single Ag adatom on monolayer WS2 by transition-state theory on PBEsol with r²SCAN+rVV10's prefactor (remark: the same calculation in r2SCAN+rVV10 missed its lab check on barriers; only a scale, as the barrier is under 3 kT) => jump rate per path along the easiest diffusion direction at 25 °C 5.9e+10 s⁻¹, jump rate per path along the easiest diffusion direction at 100 °C 1e+11 s⁻¹, jump rate per path along the easiest diffusion direction at 250 °C 1.8e+11 s⁻¹, jump rate per path along the easiest diffusion direction at 400 °C 2.6e+11 s⁻¹
lone H adatom on bare anatase TiO2(101) by transition-state theory on r²SCAN+rVV10 (remark: this method missed its lab check on barriers) => jump rate per path along the easiest diffusion direction at 25 °C 110 s⁻¹, jump rate per path along the easiest diffusion direction at 100 °C 17000 s⁻¹, jump rate per path along the easiest diffusion direction at 250 °C 5.8e+06 s⁻¹, jump rate per path along the easiest diffusion direction at 400 °C 1.5e+08 s⁻¹
a single Re adatom on Pd(111) by transition-state theory on r²SCAN+rVV10 with PBEsol's prefactor (remark: this method missed its lab check on barriers; functionals disagree on its spin; the slab's magnetism may be an artefact) => jump rate per path along the easiest diffusion direction at 25 °C 1.3e+11 s⁻¹
isolated Cu adatom on Al(111) with 25% Mg in the top layer by transition-state theory on r²SCAN+rVV10 (remark: not checked against measurements; the added element's arrangement is assumed) => jump rate per path along the easiest diffusion direction at 25 °C 13 s⁻¹, jump rate per path along the easiest diffusion direction at 100 °C 2500 s⁻¹, jump rate per path along the easiest diffusion direction at 250 °C 1.1e+06 s⁻¹, jump rate per path along the easiest diffusion direction at 400 °C 3.1e+07 s⁻¹
isolated Co atom adsorbed on Ir(111) covered by two pseudomorphic Cu overlayers by transition-state theory on PBEsol with r²SCAN+rVV10's prefactor (remark: not checked against measurements; the added element's arrangement is assumed) => jump rate per path along the easiest diffusion direction at 25 °C 1.5e+10 s⁻¹, jump rate per path along the easiest diffusion direction at 100 °C 4.6e+10 s⁻¹, jump rate per path along the easiest diffusion direction at 250 °C 1.7e+11 s⁻¹
single Au adatom on uncoated InP(110) by transition-state theory on rev-vdW-DF2 with r²SCAN+rVV10's prefactor (remark: the same calculation in r2SCAN+rVV10 missed its lab check on barriers; only a scale, as the barrier is under 3 kT) => jump rate per path along the easiest diffusion direction at 250 °C 9.4e+10 s⁻¹, jump rate per path along the easiest diffusion direction at 400 °C 1.7e+11 s⁻¹
F/Nb(110) (single adatom) by transition-state theory on PBEsol with r²SCAN+rVV10's prefactor (remark: the same calculation in r2SCAN+rVV10 missed its lab check on barriers) => jump rate per path along the easiest diffusion direction at 25 °C 9.7e+08 s⁻¹, jump rate per path along the easiest diffusion direction at 100 °C 5.2e+09 s⁻¹, jump rate per path along the easiest diffusion direction at 250 °C 3.5e+10 s⁻¹, jump rate per path along the easiest diffusion direction at 400 °C 1e+11 s⁻¹
Cr/Ta(100) (single adatom) by transition-state theory on r²SCAN+rVV10 (remark: this method missed its lab check on barriers; functionals disagree on its spin) => jump rate per path along the easiest diffusion direction at 25 °C 3.2e-05 s⁻¹, jump rate per path along the easiest diffusion direction at 100 °C 0.083 s⁻¹, jump rate per path along the easiest diffusion direction at 250 °C 650 s⁻¹, jump rate per path along the easiest diffusion direction at 400 °C 93000 s⁻¹
a single Au adatom on Rh(111) by transition-state theory on RPBE with PBEsol's prefactor (remark: the same calculation in r2SCAN+rVV10 missed its lab check on barriers) => jump rate per path along the easiest diffusion direction at 25 °C 1.7e+10 s⁻¹, jump rate per path along the easiest diffusion direction at 100 °C 4e+10 s⁻¹
adsorbed Au monomer on compressively strained Pt(111) (3%, biaxial) by transition-state theory on PBEsol (remark: not checked against measurements; the adatom is partly embedded, or the surface buckles under it; probably depends on the cell's size; the prefactor is assumed, and may be tenfold off; only a scale, as the barrier is under 3 kT) => jump rate per path along the easiest diffusion direction at 400 °C 1e+12 s⁻¹
Ag/Mo(110) (single adatom, 1.5% biaxial tensile strain) by transition-state theory on RPBE with r²SCAN+rVV10's prefactor (remark: not checked against measurements) => jump rate per path along the easiest diffusion direction at 25 °C 2.8e+09 s⁻¹, jump rate per path along the easiest diffusion direction at 100 °C 8.4e+09 s⁻¹, jump rate per path along the easiest diffusion direction at 250 °C 2.9e+10 s⁻¹
adsorbed Ga monomer on fully F-capped Si(111) (one F per topmost Si) by transition-state theory on rev-vdW-DF2 with r²SCAN+rVV10's prefactor (remark: the same calculation in r2SCAN+rVV10 missed its lab check on barriers; an idealized termination; only a scale, as the barrier is under 3 kT) => jump rate per path along the easiest diffusion direction at 100 °C 7.2e+10 s⁻¹, jump rate per path along the easiest diffusion direction at 250 °C 1.7e+11 s⁻¹, jump rate per path along the easiest diffusion direction at 400 °C 2.7e+11 s⁻¹
single V adatom on uncoated MgO(100) by transition-state theory on r²SCAN+rVV10 (remark: this method missed its lab check on barriers; functionals disagree on its spin) => jump rate per path along the easiest diffusion direction at 25 °C 310000 s⁻¹, jump rate per path along the easiest diffusion direction at 100 °C 6.9e+06 s⁻¹, jump rate per path along the easiest diffusion direction at 250 °C 2.4e+08 s⁻¹, jump rate per path along the easiest diffusion direction at 400 °C 1.7e+09 s⁻¹
C/W(211) (single adatom) by transition-state theory on PBEsol (remark: the same calculation in r2SCAN+rVV10 missed its lab check on barriers) => jump rate per path along the easiest diffusion direction at 25 °C 0.00083 s⁻¹, jump rate per path along the easiest diffusion direction at 100 °C 1.3 s⁻¹, jump rate per path along the easiest diffusion direction at 250 °C 5900 s⁻¹, jump rate per path along the easiest diffusion direction at 400 °C 610000 s⁻¹
a single Ag adatom on Co(0001) under 1.5% of biaxial compression by transition-state theory on r²SCAN+rVV10 with RPBE's prefactor (remark: not checked against measurements; only a scale, as the barrier is under 3 kT) => jump rate per path along the easiest diffusion direction at 25 °C 2.5e+11 s⁻¹, jump rate per path along the easiest diffusion direction at 100 °C 3.2e+11 s⁻¹, jump rate per path along the easiest diffusion direction at 250 °C 4.4e+11 s⁻¹, jump rate per path along the easiest diffusion direction at 400 °C 5.2e+11 s⁻¹
single Pb adatom on uncoated TiN(100) by transition-state theory on rev-vdW-DF2 with r²SCAN+rVV10's prefactor (remark: the same calculation in r2SCAN+rVV10 missed its lab check on barriers; the program warned about an electronic state) => jump rate per path along the easiest diffusion direction at 25 °C 1000 s⁻¹, jump rate per path along the easiest diffusion direction at 100 °C 68000 s⁻¹, jump rate per path along the easiest diffusion direction at 250 °C 7.8e+06 s⁻¹, jump rate per path along the easiest diffusion direction at 400 °C 1.1e+08 s⁻¹
atomic In on a single PtSe2 sheet (1T polytype, isolated adatom) by transition-state theory on PBEsol with r²SCAN+rVV10's prefactor (remark: the same calculation in r2SCAN+rVV10 missed its lab check on barriers) => jump rate per path along the easiest diffusion direction at 25 °C 1.3e+09 s⁻¹, jump rate per path along the easiest diffusion direction at 100 °C 5.3e+09 s⁻¹, jump rate per path along the easiest diffusion direction at 250 °C 2.7e+10 s⁻¹, jump rate per path along the easiest diffusion direction at 400 °C 6.7e+10 s⁻¹
atomic Sn on a single HfS2 sheet (1T polytype, isolated adatom) by transition-state theory on rev-vdW-DF2 with r²SCAN+rVV10's prefactor (remark: the same calculation in r2SCAN+rVV10 missed its lab check on barriers) => jump rate per path along the easiest diffusion direction at 25 °C 710000 s⁻¹, jump rate per path along the easiest diffusion direction at 100 °C 1.6e+07 s⁻¹, jump rate per path along the easiest diffusion direction at 250 °C 5.4e+08 s⁻¹, jump rate per path along the easiest diffusion direction at 400 °C 3.8e+09 s⁻¹
Zn_1/α-Al2O3(0001) (adatom on the bare support) by transition-state theory on r²SCAN+rVV10 (remark: this method missed its lab check on barriers) => jump rate per path along the easiest diffusion direction at 25 °C 9.5e+10 s⁻¹
a single Mg adatom on Ru(0001), with a full layer of H in fcc hollows by transition-state theory on r²SCAN+rVV10 (remark: this method missed its lab check on barriers; a lower route may have been missed) => jump rate per path along the easiest diffusion direction at 25 °C 110000 s⁻¹, jump rate per path along the easiest diffusion direction at 100 °C 4.3e+06 s⁻¹, jump rate per path along the easiest diffusion direction at 250 °C 2.8e+08 s⁻¹, jump rate per path along the easiest diffusion direction at 400 °C 2.8e+09 s⁻¹
Au/Os(0001) (single adatom) by transition-state theory on RPBE with r²SCAN+rVV10's prefactor (remark: the same calculation in r2SCAN+rVV10 missed its lab check on barriers) => jump rate per path along the easiest diffusion direction at 25 °C 1.9e+10 s⁻¹, jump rate per path along the easiest diffusion direction at 100 °C 4.3e+10 s⁻¹
single Mn adatom on clean NiSi(010) (Pnma setting with b as the shortest axis) by transition-state theory on r²SCAN+rVV10 (remark: this method missed its lab check on barriers; the thin slab distorts; the surface is metastable, as it has a lower form) => jump rate per path along the easiest diffusion direction at 25 °C 0.066 s⁻¹, jump rate per path along the easiest diffusion direction at 100 °C 39 s⁻¹, jump rate per path along the easiest diffusion direction at 250 °C 56000 s⁻¹, jump rate per path along the easiest diffusion direction at 400 °C 3.2e+06 s⁻¹
a single Na adatom on bare TaC(100) by transition-state theory on r²SCAN+rVV10 (remark: this method missed its lab check on barriers; the program warned about an electronic state) => jump rate per path along the easiest diffusion direction at 25 °C 1.2e+10 s⁻¹, jump rate per path along the easiest diffusion direction at 100 °C 3e+10 s⁻¹
single Ga adatom on monolayer MoSe2 by transition-state theory on r²SCAN+rVV10 (remark: this method missed its lab check on barriers; the program warned about an electronic state; may depend on the cell and k-mesh) => jump rate per path along the easiest diffusion direction at 25 °C 1.3e+10 s⁻¹, jump rate per path along the easiest diffusion direction at 100 °C 4.1e+10 s⁻¹, jump rate per path along the easiest diffusion direction at 250 °C 1.5e+11 s⁻¹
Pd/Ag(100) (single adatom) by transition-state theory on PBEsol with r²SCAN+rVV10's prefactor (remark: the same calculation in r2SCAN+rVV10 missed its lab check on barriers) => jump rate per path along the easiest diffusion direction at 25 °C 0.0041 s⁻¹, jump rate per path along the easiest diffusion direction at 100 °C 4.0 s⁻¹, jump rate per path along the easiest diffusion direction at 250 °C 10000 s⁻¹, jump rate per path along the easiest diffusion direction at 400 °C 790000 s⁻¹
Ni/Ti(0001) (single adatom, 1.5% biaxial tensile strain) by transition-state theory on r²SCAN+rVV10 (remark: not checked against measurements; the adatom is metastable, as it's lower once it enters or rearranges the surface; the saddle is unconfirmed; the prefactor is assumed, and may be tenfold off; only a scale, as the barrier is under 3 kT) => jump rate per path along the easiest diffusion direction at 250 °C 7.4e+11 s⁻¹, jump rate per path along the easiest diffusion direction at 400 °C 1.7e+12 s⁻¹
single Na adatom on monolayer MoS2 by transition-state theory on HSE06//r²SCAN+rVV10 with r²SCAN+rVV10's prefactor (remark: the same calculation in r2SCAN+rVV10 missed its lab check on barriers; the program warned about an electronic state; only a scale, as the barrier is under 3 kT) => jump rate per path along the easiest diffusion direction at 250 °C 2.1e+11 s⁻¹, jump rate per path along the easiest diffusion direction at 400 °C 3.6e+11 s⁻¹
Mn/Au(111) (single adatom) by transition-state theory on RPBE with r²SCAN+rVV10's prefactor (remark: the same calculation in r2SCAN+rVV10 missed its lab check on barriers; only a scale, as the barrier is under 3 kT) => jump rate per path along the easiest diffusion direction at 25 °C 3.2e+11 s⁻¹, jump rate per path along the easiest diffusion direction at 100 °C 4.7e+11 s⁻¹, jump rate per path along the easiest diffusion direction at 250 °C 7.5e+11 s⁻¹, jump rate per path along the easiest diffusion direction at 400 °C 9.7e+11 s⁻¹
Rh/Fe(100) (single adatom) by transition-state theory on r²SCAN+rVV10 with RPBE's prefactor (remark: this method missed its lab check on barriers) => jump rate per path along the easiest diffusion direction at 25 °C 8.3e-13 s⁻¹, jump rate per path along the easiest diffusion direction at 100 °C 7.2e-08 s⁻¹, jump rate per path along the easiest diffusion direction at 250 °C 0.031 s⁻¹, jump rate per path along the easiest diffusion direction at 400 °C 40 s⁻¹
single Zr adatom on uncoated GaN(10-10) by transition-state theory on PBEsol with r²SCAN+rVV10's prefactor (remark: the same calculation in r2SCAN+rVV10 missed its lab check on barriers; the adatom is metastable, as it's lower once it enters or rearranges the surface; assumes that the spin changes freely along the path) => jump rate per path along the easiest diffusion direction at 25 °C 1.7e-16 s⁻¹, jump rate per path along the easiest diffusion direction at 100 °C 1e-10 s⁻¹, jump rate per path along the easiest diffusion direction at 250 °C 0.00040 s⁻¹, jump rate per path along the easiest diffusion direction at 400 °C 1.8 s⁻¹
Re/Hf(0001) (single adatom) by transition-state theory on r²SCAN+rVV10 with PBEsol's prefactor (remark: this method missed its lab check on barriers; the program warned about an electronic state; the slab's magnetism may be an artefact) => jump rate per path along the easiest diffusion direction at 25 °C 5.7e+09 s⁻¹, jump rate per path along the easiest diffusion direction at 100 °C 2e+10 s⁻¹, jump rate per path along the easiest diffusion direction at 250 °C 7.9e+10 s⁻¹
single Au adatom on uncoated InAs(110) by transition-state theory on HSE06//r²SCAN+rVV10 with r²SCAN+rVV10's prefactor (remark: the same calculation in r2SCAN+rVV10 missed its lab check on barriers; the adatom is metastable, as it's lower once it enters or rearranges the surface; the program warned about an electronic state; only a scale, as the barrier is under 3 kT) => jump rate per path along the easiest diffusion direction at 400 °C 1.1e+11 s⁻¹